First-principles data

formula; case; method; remark; thermochemical threshold E_th(0 K) [eV]
process e⁻ + Si(GeH3)F3 → SiF3⁻ + GeH3 (DEA, gas phase); -; PBE0-D3(BJ)//ωB97X-D3(BJ); not checked against measurements; 1.02
the gas-phase dissociative electron attachment e⁻ + TeBr4 → TeBr3 + Br⁻; -; B2GP-PLYP-D3(BJ)//ωB97X-D3(BJ); not checked against measurements; -1.41
Cl⁻ production by DEA to gas-phase TaCl3(NH2) with TaCl2(NH2) as the neutral fragment; -; PBE0-D3(BJ)//ωB97X-D3(BJ); "not checked against measurements; a ground state's spin is unsure"; 0.99
gas-phase dissociative electron attachment e⁻ + Mo(MeCp)(CO)2(NO) → Mo(CO)2(NO)⁻ + MeCp; -; PBE0-D3(BJ)//ωB97X-D3(BJ); not checked against measurements; 3.24
dissociative (e,2e) reaction of gas-phase TiCl(NH3) leading to neutral Ti(NH3) and the Cl⁺ ion; -; CCSD(T)//ωB97X-D3(BJ); "not checked against measurements; a ground state's spin is unsure"; 17.58
gas-phase dissociative ionization e⁻ + BMe2Et → BMeEt + CH3⁺ + 2 e⁻; -; PBE0-D3(BJ)//ωB97X-D3(BJ); not checked against measurements; 14.27
gas-phase dissociative electron attachment e⁻ + GaMe2(NH2) → GaMe(NH2)⁻ + CH3; -; r2SCAN-D4//ωB97X-D3(BJ); not checked against measurements; 1.95
gas-phase ion-pair formation e⁻ + MgH(vinyl) → MgH⁺ + C2H3⁻ + e⁻; -; CCSD(T)//ωB97X-D3(BJ); not checked against measurements; 9.35
F⁻ production by DEA to gas-phase C2F2 with C2F as the neutral fragment; parent molecule: difluoroacetylene; ωB97M-V//ωB97X-D3(BJ); not checked against measurements; 2.01
dipolar dissociation (DD) channel e⁻ + TaCl4(OCH2CF3) → Cl⁻ + [TaCl3(OCH2CF3)]⁺ + e⁻ (gas phase); -; r2SCAN-D4//ωB97X-D3(BJ); not checked against measurements; 6.99
the gas-phase dissociative electron attachment e⁻ + SiCl(NH2)3 → SiCl(NH2)2 + NH2⁻; -; r2SCAN-D4//ωB97X-D3(BJ); not checked against measurements; 3.91
gas-phase ion-pair formation e⁻ + Al(NEtMe)3 → Al(NEtMe)2⁻ + NEtMe⁺ (rearranged) + e⁻; -; B2GP-PLYP-D3(BJ)//ωB97X-D3(BJ); not checked against measurements; 8.01
the gas-phase dissociative ionization e⁻ + ZrI2 → ZrI⁺ + I + 2 e⁻; -; B2GP-PLYP-D3(BJ)//ωB97X-D3(BJ); not checked against measurements; 10.39
gas-phase dissociative electron attachment e⁻ + TeMeCl → TeMe + Cl⁻; -; CCSD(T)//ωB97X-D3(BJ); not checked against measurements; -0.94
gas-phase dissociative electron attachment e⁻ + Ga(tBu) → Ga⁻ + tBu; -; CCSD(T)//ωB97X-D3(BJ); "not checked against measurements; an atom's spin-orbit lowering may be too small"; 1.98
gas-phase ion-pair formation e⁻ + HfCl4(PMe3) → HfCl3(PMe3)⁺ + Cl⁻ + e⁻; -; PBE0-D3(BJ)//ωB97X-D3(BJ); not checked against measurements; 6.98